First-principles data

Crystal, Space group, Case, Method, Remark, Result
rhombohedral NiAu(10-10) slab, "R-3m, rhombohedral", t_film = 6.5 Å, PBE, -, density of states within about 0.2 eV of the Fermi level 1.500 states/eV per atom; spin polarisation near the Fermi level -72.23 %; largest spin moment on one atom 0.714 μB
monoclinic Cr3Te4(001) slab, -, t_film = 18.4 Å, PBE, -, density of states within about 0.2 eV of the Fermi level 0.415 states/eV per atom; spin polarisation near the Fermi level 87.32 %; largest spin moment on one atom 3.372 μB
AuCu2Sn3, C2/m, "(110) surface, 12.4 Å film", LDA, -, density of states within about 0.2 eV of the Fermi level 0.420 states/eV per atom
hexagonal Cu3Sn(0001) slab, "P6_3/mmc, hexagonal", t_film = 10.8 Å, r2SCAN+D3(BJ), -, density of states within about 0.2 eV of the Fermi level 0.382 states/eV per atom
orthorhombic NbWSi4, "Cmmm, orthorhombic", -, vdW-DF-cx, -, density of states within about 0.2 eV of the Fermi level 0.256 states/eV per atom
orthorhombic AlSb, "Cmcm, orthorhombic", -, r²SCAN, doubtful: it relaxed to a cell whose proportions differ from the given one's by over 8%, density of states within about 0.2 eV of the Fermi level 0.379 states/eV per atom; mean Fermi velocity 7.584 10⁵ m/s
PdAu, -, "slab cut parallel to the (001) plane, ≈12-Å-thick layer, film plane {111} in the underlying cubic frame, outermost Pd exchanged for Pt", revPBE, -, density of states within about 0.2 eV of the Fermi level 0.843 states/eV per atom
δ-TiH2, Fm-3m, -, LDA, -, density of states within about 0.2 eV of the Fermi level 0.590 states/eV per atom; mean Fermi velocity 1.894 10⁵ m/s
tetragonal ordered Ta2Se0.5S0.5, "P4mm, tetragonal", "freestanding sheet, number of layers: 2", PBE, -, density of states within about 0.2 eV of the Fermi level 0.561 states/eV per atom
orthorhombic Pd2InSb(100) slab, "Pmma, orthorhombic", t_film = 7.9 Å, PBE, -, density of states within about 0.2 eV of the Fermi level 0.454 states/eV per atom
rhombohedral Nb2WMo2(0001) slab, "R-3m, rhombohedral", t_film = 9.2 Å, r²SCAN, -, density of states within about 0.2 eV of the Fermi level 0.857 states/eV per atom
MnP-type PtSi(001) slab, -, t_film = 5.9 Å, PW91, -, density of states within about 0.2 eV of the Fermi level 0.521 states/eV per atom
orthorhombic TiMo3CN(010) slab, "Imm2, orthorhombic", t_film = 6.4 Å, PBE, -, density of states within about 0.2 eV of the Fermi level 0.646 states/eV per atom
Ni2TlS2, -, "slab cut parallel to the (101) plane, about 7 Å thick, with oxygen in place of the outermost sulfur", PBEsol, -, density of states within about 0.2 eV of the Fermi level 0.951 states/eV per atom; spin polarisation near the Fermi level -34.91 %; largest spin moment on one atom 0.281 μB
NbMo, Cmmm, "(010) surface, 6.9 Å film", PBE, -, density of states within about 0.2 eV of the Fermi level 1.052 states/eV per atom
trigonal MnFe2(10-10) slab, "P-3m1, trigonal", t_film = 6.8 Å, PBEsol, -, density of states within about 0.2 eV of the Fermi level 1.246 states/eV per atom; spin polarisation near the Fermi level 28.38 %; largest spin moment on one atom 3.038 μB
Ru2CoPtAl4, P4/mmm, -, WC, -, density of states within about 0.2 eV of the Fermi level 0.417 states/eV per atom
VB2, -, "(11-20) film, about 8 Å thick, with Ta for the outermost V", r²SCAN, -, density of states within about 0.2 eV of the Fermi level 0.235 states/eV per atom
C54-TiSi2(100) slab, -, t_film = 3.6 Å, PBE, -, density of states within about 0.2 eV of the Fermi level 0.633 states/eV per atom
orthorhombic ordered Ta0.4Nb0.6N, "Amm2, orthorhombic", -, PBE, -, density of states within about 0.2 eV of the Fermi level 0.072 states/eV per atom
α-Ta2C, P-3m1, "(10-10) surface, 8.0 Å film", PBEsol, -, density of states within about 0.2 eV of the Fermi level 0.863 states/eV per atom
Ga3NSb2, I-4m2, "(100) surface, 5.8 Å film", r²SCAN, -, density of states within about 0.2 eV of the Fermi level 0.180 states/eV per atom
trigonal SnSi2Ge3, "P3m1, trigonal", -, LDA, doubtful, density of states within about 0.2 eV of the Fermi level 0.042 states/eV per atom
In, -, "(0001) film, about 14 Å thick", PBEsol, -, density of states within about 0.2 eV of the Fermi level 0.586 states/eV per atom